First-principles data

Crystal; Symmetry; System; Functional; Result; experiment
Rb3UTe4; P2/c; -; r²SCAN+rVV10; atomic volume 42.1 A^3/atom; -
Ti3Mn6Al2Ge2; R-3m; -; DFT-PBEsol; "modulus of elasticity in shear 86 GPa; E 225 GPa"; -
InSbTe; Pnma; -; r²SCAN+rVV10; magnetic moment 0.00 μB/atom; -
MgTi2VN4; R-3m; -; DFT-PBEsol; heat of formation -1.51 eV/atom; -
Li6Mn2ON2S; P4mm; (102) slab; DFT-r2SCAN; surface energy per unit area 0.57 J m⁻²; -
Zn2(CO3)S; P21/c; -; r²SCAN+rVV10; "density 3.94 g cm⁻³; decomposition energy ΔEd (compound minus competing phases) 68 meV atom⁻¹; cohesive energy Ec 4.61 eV/atom"; -
Nb3Mn2Pd; I4_1/amd; -; DFT-r2SCAN; K0 154 GPa; -
HfRu5Cu2; P3; without spin polarization; DFT-r2SCAN; heat of formation -0.07 eV/atom; -
KBiS; P-3m1; -; HSE06 with spin-orbit coupling; "difference between the direct and fundamental band gaps (HSE06+SOC) 0.51 eV; HSE06 energy gap without minus with spin-orbit interaction -0.66 eV; Eg (HSE06, no SOC) 0.00 eV"; -
alpha-B6O; -; -; DFT-r2SCAN; "density 2.62 g cm⁻³; decomposition energy ΔEd (compound minus competing phases) -41 meV atom⁻¹; cohesive energy Ec 6.47 eV/atom"; density 2.64 g/cm³ (B4C type, powder)
BaTi2PdAs4; P-1; -; r²SCAN+rVV10; magnetic moment 0.00 μB/atom; -
AgBi2Te4; R-3m; -; DFT-r2SCAN; atomic volume 35.1 A^3/atom; -
Nb11B2N5; Pmn21; -; DFT-PBEsol; "density 8.20 g cm⁻³; decomposition energy ΔEd (compound minus competing phases) 57 meV atom⁻¹; density of states at the Fermi level 0.46 per eV per atom"; -
LaGa3O6; Pnma; -; DFT-r2SCAN; heat of formation -2.43 eV/atom; -
MgBeB4C4; Cm; -; r²SCAN+rVV10; atomic volume 8.6 A^3/atom; -
Zn3Fe2SiS8; Aem2; transition: Curie; r²SCAN fit to orders, Monte Carlo; Curie temperature from energy mapping 385 K; -
Pd13Se2; P-1; -; DFT-r2SCAN; theoretical energy gap 0.00 eV; -
NaNiPO4; Cc; -; r²SCAN+U; "highest magnetic moment on any atom 1.72 μB; saturation magnetization 0.00 T; ferromagnetic stabilization energy relative to the lowest competing magnetic order -4.7 meV per magnetic atom"; -
TlCuO2; R-3m; -; DFT-r2SCAN; "density 8.15 g cm⁻³; decomposition energy ΔEd (compound minus competing phases) 106 meV atom⁻¹; cohesive energy Ec 3.57 eV/atom; density of states at the Fermi level 0.26 per eV per atom"; -
GeIrO3; Pmma; -; DFT-r2SCAN; heat of formation -1.04 eV/atom; -
thiospinel CuV2S4; -; double counting: fixed, bands: r2scan, kelvin: 600; r²SCAN+DMFT at 600 K with a fixed double counting, paramagnetic; "paramagnetic DMFT band gap 0.0 eV; largest PM-state long-lived site magnetic moment along one axis calculated with DMFT 0.85 μB; largest instantaneous local magnetic moment along one axis from DMFT 1.97 μB"; CuV2S4 (spinel, Fd-3m): band gap 0 eV (a metal, no gap)
AgCuInGaS4; I-4; -; DFT-r2SCAN; magnetic moment 0.00 μB/atom; -
ZnAl2TaS6; Cm; -; r²SCAN+rVV10; heat of formation -1.19 eV/atom; -
BaIn2ZrSe6; R-3m; -; DFT-r2SCAN; atomic volume 28.4 A^3/atom; -